crystal & space group & functional & remark & result \\
\hline
BaO & No. 176 & DFT-PBEsol & - & volume 30.9 Å³/atom \\
Be$_6$S$_5$O & No. 157 & rVV10 & - & bulk modulus 104 GPa \\
RuLaSr & No. 63 & DFT-PBEsol & - & density 5.943 g/cm³; mean distance to the nearest neighbour 2.987 Å; lattice constant a 3.945 Å; lattice constant b 23.77 Å; lattice constant c 3.904 Å; mean distance from the Ru site to its 2 nearest neighbours 2.787 Å \\
Hf$_6$CO$_2$ & No. 162 & DFT-PBEsol & without LO-TO splitting & highest zone-center phonon 598 cm-1 \\